Compound, Symmetry, System, Method, Average volume per atom [Å3/atom]
orthorhombic NiPtRuV, Pmmm, -, r2SCAN, 13.0
tetragonal CGeSn, I4₁md, -, PBEsol, 18.3
tetragonal BaHMgSb, P4/nmm, -, PET-OMat-S (machine-learned potential), 26.0
orthorhombic ordered Ba₀.₅Ca₀.₅Mg₂Sb₂, Cmmm, 1 + 1 superlattice, r2SCAN+D3(BJ), 28.9
tetragonal Co₂FePd₃Pt₂, P4/nmm, 2 + 2 superlattice, EAM (force field), 13.5
Cd4SeTe3, R3m, -, MACE-MPA-0 (machine-learned potential), 35.1
hexagonal AgCuRb₂Te₂, P6̄m2, -, HSE06, 33.4
tetragonal AgGaSSe, P4̄m2, 2 + 2 superlattice, HSE06, 23.3